{"compound": "MoTeSe", "space_group": "R3m, rhombohedral", "method": "HSE06", "theoretical band gap [eV]": 1.1}
{"compound": "Y2Po3", "space_group": "R-3m", "method": "HSE06", "theoretical band gap [eV]": 1.4}
{"compound": "CaPa2HfO8", "space_group": "P-42m, tetragonal", "method": "HSE06", "theoretical band gap [eV]": 4.6}
{"compound": "indium(III) molybdate", "space_group": "Pbcn, orthorhombic", "method": "HSE06", "theoretical band gap [eV]": 5.6}
{"compound": "Co4Ni5", "space_group": "I4/mmm", "method": "r²SCAN", "theoretical band gap [eV]": 0.0}
{"compound": "Hf5Ti11O32", "space_group": "I-4m2, tetragonal", "method": "HSE06", "theoretical band gap [eV]": 3.8}
{"compound": "Rb7Ce3GdMnS12", "space_group": "C2, monoclinic", "method": "HSE06", "theoretical band gap [eV]": 2.0}
{"compound": "NbRh3Ga2", "space_group": "P4/nmm, tetragonal", "method": "r²SCAN", "theoretical band gap [eV]": 0.0}
{"compound": "LiBeSnPN4", "space_group": "Pc, monoclinic", "method": "HSE06", "theoretical band gap [eV]": 3.6}
{"compound": "Zn(NH2)2", "space_group": "I-42d, tetragonal", "method": "HSE06", "theoretical band gap [eV]": 3.8}
{"compound": "CdZnF4", "space_group": "I41/a, tetragonal", "method": "HSE06", "theoretical band gap [eV]": 5.9}
{"compound": "BiBO3", "space_group": "P213", "method": "r²SCAN", "theoretical band gap [eV]": 3.7}